First-principles data

Mg4SSe3 (space group #221), -1.5% [001] uniaxial strain, lateral dimensions fixed; vdW-DF2; strain energy per atom: 1.633 meV per atom; σ_uniaxial (tensile > 0): -1.648 GPa
V-Ru-Zn compound V2Ru3Zn (space group #123), -2.4% [001] uniaxial strain, lateral dimensions fixed; HSE12; strain energy per atom: 9.474 meV per atom; σ_uniaxial (tensile > 0): -9.898 GPa
phi-AgIn2 (space group I4/mcm), -3% biaxial strain in the (001) plane, other dimensions held; r²SCAN (remark: doubtful: the k-mesh, or the interpolation on it, may be too coarse); strain energy per atom: 20.51 meV per atom
RbSrCO3F (space group #187), +2% biaxial strain parallel to (10-10), zero out-of-plane strain; PBEsol; strain energy per atom: 4.381 meV per atom; average in-plane stress (σxx + σyy)/2 (tensile > 0): 2.022 GPa
α-quartz SiO2 (space group #154), -1% isotropic strain within the (0001) plane; PBEsol; strain energy per atom: 0.704 meV per atom; average in-plane stress (σxx + σyy)/2 (tensile > 0): -0.825 GPa
Ga2BP3 (space group #36), uniaxial strain ∥ [010]: +0.75%; PET-OMAD-S (machine-learned potential); strain energy per atom: 0.521 meV per atom; σ_uniaxial (tensile > 0): 1.307 GPa
magnesium yttrium fluoride (MgY2F8) (space group #12), uniaxial strain ∥ [010]: +1.5%; r2SCAN+D3(BJ)-ATM; strain energy per atom: 1.733 meV per atom; σ_uniaxial (tensile > 0): 2.867 GPa
KGeO6I (space group #149), uniaxial strain ∥ [1-100]: +1.2%; r²SCAN; strain energy per atom: 1.024 meV per atom; σ_uniaxial (tensile > 0): 1.865 GPa
Mn-Rh compound Mn3Rh (space group #221), +2.25% biaxial strain parallel to (001), zero out-of-plane strain; r²SCAN (remark: doubtful); strain energy per atom: -185.8 meV per atom; average in-plane stress (σxx + σyy)/2 (tensile > 0): -29.32 GPa
CsSrH2F (space group #123), +1% isotropic strain within the (001) plane; r²SCAN; strain energy per atom: 0.702 meV per atom; average in-plane stress (σxx + σyy)/2 (tensile > 0): 0.490 GPa
h-BN (space group P63/mmc), -1.2% biaxial strain in the (0001) plane; GFN1-xTB (tight binding); strain energy per atom: 9.267 meV per atom; average in-plane stress (σxx + σyy)/2 (tensile > 0): -13.66 GPa
GaAlSSe2 (space group #9), -1.5% isotropic strain within the (001) plane; r²SCAN; strain energy per atom: 3.036 meV per atom; average in-plane stress (σxx + σyy)/2 (tensile > 0): -1.394 GPa
Fr2NaGaCl5F (space group #107), shear strain of +5.4% between the [110] and [001] directions; PBEsol; strain energy per atom: 3.884 meV per atom; shearing stress: 0.901 GPa
chalcopyrite ZnGeN2, +1% isotropic strain within the (001) plane; PBEsol; strain energy per atom: 1.355 meV per atom; average in-plane stress (σxx + σyy)/2 (tensile > 0): 2.234 GPa
Ge2Si (space group #44), -4.5% [001] uniaxial strain, lateral dimensions fixed; optB88-vdW; strain energy per atom: 17.74 meV per atom; σ_uniaxial (tensile > 0): -5.608 GPa
Ti-Fe compound Ti4Fe (space group #87), +1.6% isotropic strain within the (001) plane; MACE-MPA-0 (machine-learned potential); strain energy per atom: 5.275 meV per atom; average in-plane stress (σxx + σyy)/2 (tensile > 0): 3.410 GPa
In2AlGaP3As (space group #8), +1% biaxial strain parallel to (010), zero out-of-plane strain; PBEsol; strain energy per atom: 2.469 meV per atom; average in-plane stress (σxx + σyy)/2 (tensile > 0): 1.662 GPa
ZrRu2Sn (space group Fm-3m), -1% biaxial strain in the (001) plane; MS-PBEl; strain energy per atom: 4.495 meV per atom; average in-plane stress (σxx + σyy)/2 (tensile > 0): -4.085 GPa
Be (space group P63/mmc), +1.8% shear strain between [0001] and [11-20]; CHGNet 0.3.0 (machine-learned potential); strain energy per atom: 0.226 meV per atom; shearing stress: 0.492 GPa
Mn-Ir compound MnIr2 (space group #65), uniaxial strain ∥ [010]: +1.2%; SevenNet-l3i5 (machine-learned potential); strain energy per atom: 1.516 meV per atom; σ_uniaxial (tensile > 0): 3.043 GPa
beryllium gallium aluminum selenide (BeGaAlSe4) (space group #82), +1.6% biaxial strain parallel to (001), zero out-of-plane strain; r²SCAN; strain energy per atom: 4.102 meV per atom; average in-plane stress (σxx + σyy)/2 (tensile > 0): 1.764 GPa
Ga4TeSeS2 (space group #8), +2% biaxial strain parallel to (100), zero out-of-plane strain; LDA; strain energy per atom: 6.605 meV per atom; average in-plane stress (σxx + σyy)/2 (tensile > 0): 2.225 GPa
TiBiS2 (space group P-6m2), +3.6% shear strain between [11-20] and [0001]; PET-OMat-S (machine-learned potential); strain energy per atom: 1.149 meV per atom; shearing stress: 0.487 GPa
2H-CuAlO2 (space group P63/mmc), +1% biaxial strain in the (11-20) plane; r²SCAN; strain energy per atom: 2.849 meV per atom; average in-plane stress (σxx + σyy)/2 (tensile > 0): 4.880 GPa
Mo-Ru-Ni compound Mo2Ru3Ni (space group #187), shear strain of +4.5% between the [11-20] and [1-100] directions; HSE06 (remark: doubtful); strain energy per atom: 10.43 meV per atom; shearing stress: 5.185 GPa
wurtzite-stannite MgCu2SiS4, -3.6% isotropic strain within the (010) plane; SCAN+rVV10; strain energy per atom: 21.74 meV per atom; average in-plane stress (σxx + σyy)/2 (tensile > 0): -4.882 GPa
AuCu I, uniaxial strain ∥ [100]: +2%; EAM (force field); strain energy per atom: 2.213 meV per atom; σ_uniaxial (tensile > 0): 2.412 GPa
Zn3Al2S5Se (space group #146), -1.5% biaxial strain parallel to (0001), zero out-of-plane strain; MACE-MPA-0 (machine-learned potential); strain energy per atom: 3.725 meV per atom; average in-plane stress (σxx + σyy)/2 (tensile > 0): -1.878 GPa
TiO2(B) (space group #12), shear strain of +1.5% between the [001] and [010] directions; r²SCAN; strain energy per atom: 0.531 meV per atom; shearing stress: 0.954 GPa
Mg-Zr-Ir-In compound MgZrIrIn (space group #216), uniaxial strain ∥ [110]: +1.5%; r²SCAN; strain energy per atom: 1.788 meV per atom; σ_uniaxial (tensile > 0): 2.147 GPa
InAl2P3 (space group I-4m2), +2% biaxial strain in the (001) plane; r²SCAN; strain energy per atom: 6.490 meV per atom; average in-plane stress (σxx + σyy)/2 (tensile > 0): 2.318 GPa
AlB2P2As (space group #119), +3% biaxial strain parallel to (100), zero out-of-plane strain; r²SCAN; strain energy per atom: 26.28 meV per atom; average in-plane stress (σxx + σyy)/2 (tensile > 0): 8.796 GPa